Calculated properties

Compound	Space group	Functional	Calculated absolute deviation of the optical gap from 2.1 eV [eV]
hexagonal LaNb3O6	P-62m	derived from G0W0 with the Wannier-Mott model (from r2SCAN)	0.25
rhombohedral Ba3(BO3)P	R3m	derived from G0W0 with the Bethe-Salpeter equation (from r2SCAN)	0.09
rhombohedral LuInN2	R-3m	derived from G0W0 with the Wannier-Mott model (from r2SCAN)	0.31